Simulation summary

low-density a-InGaZnO4 (4.75 g/cm³) with interstitial H, structure 8, 168 atoms per cell
functional: DD-PBE0 + transition-state theory with r2SCAN prefactors
remark: a learned potential made the glass; the activation energy is too high, to judge by measurements
activation energy of the defect's diffusivity (charge +1, 100 to 400 °C): 1.82 eV
log10 of the diffusivity's Arrhenius prefactor in cm²/s (charge +1, 100 to 400 °C): -2.0